[PBEsol on HSE06 geometries] monoclinic HfO2 (P21/c), sulfur–fluorine defect pair (S(O)–F(O)), charge 0, spin 1/2, on the O site with 3 Hf at a mean 2.08 Å and the O site with 3 Hf at a mean 2.08 Å, about C1 symmetry, nucleus: S with 4 Hf at 2.40 to 3.03 Å, 1 F at 2.63 Å and 2 O at 2.73 to 2.75 Å, part of the defect, 2.4 Å from the atom with the most spin (remark: this charge is never the stable one; the isotropic part lacks core polarization): A_iso(³³S) = -2.66 MHz, ³³S axial hyperfine coupling constant b (where A∥ = a + 2b) = 0.52 MHz